DFT results

Compound  Space group  Case  Functional  Result
Pt2PdF9  C2  -  r²SCAN  mean spins with what they induce (Pd) 1 μB
MnTe5  Cmmm  -  r²SCAN+rVV10  net moment 0.0 μB per atom
CoGd5Sb2  Pnma  recoil-free γ-ray resonance absorption by antimony-121  r²SCAN+rVV10  isomer shift against InSb (Sb) 1.71 mm/s; quadrupole coupling (Sb) -1.78 mm/s; field gradient Vzz (Sb) 4.07 ×10²¹ V/m²; field gradient's asymmetry (Sb) 0.95
Ga4Zn2Mg3  C2/m  -  r²SCAN  width of hyperbolic range 0.00 eV; mean interband ε2 from 800 to 2500 nm 39
FeCaN3  Cmcm  -  r²SCAN  net moment 0.0 μB per atom
C5H8LiNO4  P2_12_12_1  -  r²SCAN+rVV10  electrons per atom (filled shells, C 2p) 2.5; band centre from the valence band top (filled shells, C 2p) -4.89 eV; electrons per atom (filled shells, O 2p) 4.8; band centre from the valence band top (filled shells, O 2p) -3.05 eV; electrons per atom (filled shells, N 2p) 3.7; band centre from the valence band top (filled shells, N 2p) -4.98 eV
Ti2BaO5  C2/m  -  r²SCAN  mean Bader basin volume (Ba) 21.8 Å³; mean Bader basin volume (Ti) 7.1 Å³; mean Bader basin volume (O) 13.2 Å³
ULaPb2S6  R3  -  HSE06  calculated least direct gap 2.23 eV
AlIr2HfCa  I-4m2  -  r²SCAN  interband ε2 (3 eV) 13; interband ε2 (5 eV) 7.9
ErCu4Au  F-43m  -  r²SCAN  energy of formation -0.4 eV per atom
Cu2Sr2AsP  P-6m2  -  r²SCAN  states at the Fermi level 0.034 per eV per atom
Ca3Ga4Ge6  C2/m  -  r²SCAN  resistivity times mean free path along worst axis 469 ×10⁻¹⁶ Ω m²
CrSrF5  P2_12_12_1  -  r²SCAN+U  bulk over shear modulus 1.87; longitudinal sound speed 3.96 km/s; transverse sound speed 2.22 km/s; mean sound speed 2.47 km/s; Debye temperature 310 K; minimum lattice thermal conductivity 0.83 W/(m K)
NaSbCl2F4  P4_2/m  -  HSE06  calculated band gap 5.1 eV
SnZnIrSr  R3m  -  r²SCAN  colour CIELAB (L*) 79; colour CIELAB (a*) 3; colour CIELAB (b*) 2; colour CIELAB (C*) 4
Ba3Pt2Zn2  Immm  -  r²SCAN  field gradient Vzz (Zn) 7.16 ×10²¹ V/m²; field gradient's asymmetry (Zn) 0.15; quadrupole coupling size (Zn) 21.1 MHz; highest NQR line (Zn) 6.31 MHz
Pt6RhV  P4/mmm  -  r²SCAN  electrons per atom (filled shells, V 3d) 3.7; band centre from the Fermi level (filled shells, V 3d) -2.30 eV; electrons per atom (filled shells, Rh 4d) 8.3; band centre from the Fermi level (filled shells, Rh 4d) -2.29 eV; electrons per atom (filled shells, Pt 5d) 8.9; band centre from the Fermi level (filled shells, Pt 5d) -3.78 eV
PdNiLa2O6  R-3  -  r²SCAN+U  electrons per atom (filled shells, La 5d) 1.1; band centre from the valence band top (filled shells, La 5d) -2.82 eV; electrons per atom (filled shells, La 4f) 0.2; band centre from the valence band top (filled shells, La 4f) -1.98 eV; electrons per atom (filled shells, Ni 3d) 8.1; band centre from the valence band top (filled shells, Ni 3d) -2.80 eV
C16H12K2O6  P21/c  -  r²SCAN + spin-orbit coupling  valence spin splitting 0.00 meV; valence spin splitting coefficient α 0.00 eV Å; conduction spin splitting 0.00 meV; conduction spin splitting coefficient α 0.00 eV Å
TlCs2Br3  C2/m  -  HSE06  calculated least direct gap 4.59 eV; calculated band gap with spin-orbit coupling 4.32 eV; calculated least direct gap with spin-orbit coupling 4.34 eV
In4Ag3MgSr2  P-4m2  -  r²SCAN  states at the Fermi level per eV per atom of its element (Sr 4d) 0.56; states at the Fermi level per eV per atom of its element (Ag 4d) 0.063; states at the Fermi level per eV per atom of its element (In 5s) 0.051; states at the Fermi level per eV per atom of its element (In 5p) 0.78
Pb2CdO2At2  C2/m  -  r²SCAN + spin-orbit coupling  valence spin splitting 0.00 meV; valence spin splitting coefficient α 0.00 eV Å; conduction spin splitting 0.00 meV; conduction spin splitting coefficient α 0.00 eV Å
BiMg7  Fm-3m  -  r²SCAN  states at the Fermi level 0.37 per eV per atom
MnAc6Si2S14  P3  -  r²SCAN+rVV10  energy above hull 0.0 meV/atom; cohesive energy 5.49 eV/atom; density 5.54 g/cm³; formation energy with spin-orbit coupling -2.046 eV/atom